Simulation summary

According to BEEF-vdW, a P-on-Se substitution in trigonal TaMo3S7Se (space group P3m1) (1 of 4 replaced) (remark: doubtful: it includes the strain energy of another functional's geometry) has a ΔE_sub of 1.25 eV.
At the MACE-MPA-0 (machine-learned potential) level, a S-on-O substitution (site 3 of 4) in trigonal TiSi3O8 (space group P3) (1 of 24 replaced) shows a ΔE_sub of 3.49 eV.
At the SCAN+rVV10 level, a Sn-on-Sb substitution in tetragonal Ga4GeSb2Se (space group I-42m) (1 of 10 replaced) (remark: doubtful: it includes the strain energy of another functional's geometry) shows a ΔE_sub of 0.74 eV.
According to PET-OMat-S (machine-learned potential), a Co-on-Rh substitution in tetragonal Mn3RhN (space group P-4m2) (1 of 8 replaced) (remark: doubtful) has a ΔE_sub of 0.63 eV.
According to DFT-PBEsol, Y substituting for La in Cs3LaI6 (space group P42/m) (1 in 4) has a ΔE_sub of 0.25 eV.
At the DFT-PBEsol level, a Cr-on-vanadium substitution in cubic V3Te (space group Pm-3n) (1 of 24 replaced) shows a ΔE_sub of 0.63 eV.
According to MACE-MPA-0 (machine-learned potential), a Zr-on-Sc substitution (next to 6 Cl) in rhombohedral Sc7NiCl12 (space group R-3) (1 of 14 replaced) has a ΔE_sub of 1.54 eV.
At the DFT-r2SCAN level, Sc substituting for Zr (7-fold site) in Zr5InPb3 (space group P63/mcm) (1 in 20) shows a ΔE_sub of -0.20 eV.
At the DFT-PBEsol level, a Fe-on-Cu substitution in a sheet of Cu2CrS4 (1 of 8 replaced) shows a ΔE_sub of -0.58 eV.
At the SOGGA level, Zn substituting for Al in Pd2Au2Al (space group I4/mmm) (1 in 5) shows a ΔE_sub of 0.82 eV.
At the r2SCAN+rVV10 level, a Se-on-N substitution (4-fold site) in monoclinic Hf2N2O (space group P2_1/m) (1 of 16 replaced) shows a ΔE_sub of 2.47 eV.
At the DFT-r2SCAN level, P substituting for N (5-fold site) in CsLi2H6N3 (space group Cmcm) (1 in 12) shows a ΔE_sub of 0.84 eV.
At the DFT-r2SCAN level, La substituting for Zr in ZrS (space group P4/nmm) (1 in 16) shows a ΔE_sub of -0.53 eV.
At the DFT-HSE06 level, a Rh-on-Te substitution in rhombohedral tellurium trioxide (TeO3) (space group R-3c) (1 of 8 replaced) (remark: doubtful: it includes the strain energy of another functional's geometry) shows a ΔE_sub of 4.03 eV.
At the DFT-HSE06 level, a Ti-on-W substitution (next to 4 Mo and 4 W) in cubic NbW2Mo (space group F-43m) (1 of 16 replaced) shows a ΔE_sub of 0.12 eV.
According to r2SCAN+SOC, a Ti-on-Ta substitution (next to 7 Al, 5 Cu, 1 Ta and 3 W) in monoclinic Ta3WCu4Al4 (space group Cm) (1 of 9 replaced) (remark: doubtful: it includes the strain energy of another functional's geometry) has a ΔE_sub of 0.05 eV.
According to PET-OMat-S (machine-learned potential), Sn substituting for Sb (next to 1 Ga and 3 In) in InGa2AsSb2 (space group P3m1) (1 in 8) has a ΔE_sub of 0.51 eV.
At the r2SCAN+SOC level, an Au-on-Cu substitution in rhombohedral Nb3Mo3CuAl (space group R3) (1 of 4 replaced) (remark: doubtful: it includes the strain energy of another functional's geometry) shows a ΔE_sub of -0.78 eV.
According to DFT-r2SCAN, a Pt-on-Ag substitution (site 4 of 7) in orthorhombic Pd3Ag13 (space group Amm2) (1 of 26 replaced) has a ΔE_sub of -0.06 eV.
At the DFT-PBEsol level, a Zn-on-Fe substitution in B2 iron monoaluminide (1 of 16 replaced) shows a ΔE_sub of 0.54 eV.
At the DFT (LDA) level, Si substituting for Al (5-fold site) in Ca2MgZn4Al3 (space group C222) (1 in 9) (remark: doubtful: it includes the strain energy of another functional's geometry) shows a ΔE_sub of -0.33 eV.
At the PET-MAD-S 1.6 (machine-learned potential) level, an As-on-Se substitution in orthorhombic NbW3S6Se2 (space group Imm2) (1 of 4 replaced) (remark: doubtful: it includes the strain energy of another functional's geometry) shows a ΔE_sub of 1.21 eV.
At the DFT-r2SCAN level, a Li-on-Cd substitution in chalcopyrite cadmium tin arsenide (1 of 8 replaced) (remark: doubtful) shows a ΔE_sub of -0.09 eV.
At the DFT-r2SCAN level, a Mn-on-Nb substitution in tetragonal NbIr (space group P4/mmm) (1 of 16 replaced) shows a ΔE_sub of 0.79 eV.